1. SSn6Te5 [P-3m1], -4.5% biaxial strain in the (10-10) plane: DFT (PBEsol) calculated band gap 0.00 eV
2. AgLaScY [P4mm]: HSE06 hybrid DFT calculated band gap 0.00 eV
3. BaFeOS [P21/m]: HSE06 hybrid DFT calculated band gap 2.77 eV
4. ordered In0.4Ga0.4Al0.2As [R3m]: HSE06 hybrid DFT calculated band gap 0.73 eV
5. aluminium nitride [Fm-3m], -2.4% biaxial strain in the (001) plane: DFT (PBEsol) calculated band gap 4.53 eV; vs experiment: unstrained AlN (phase not stated): band gap = 6.2 eV (extrapolated to 0 K, Varshni fit)
6. Co4IrTa [F-43m]: DFT-LDA calculated band gap 0.00 eV
7. NbMo3S2Se6 [P3m1]: HSE06+D3(BJ) calculated band gap 0.00 eV
8. monoclinic zinc tungsten oxide: DSH calculated band gap 5.41 eV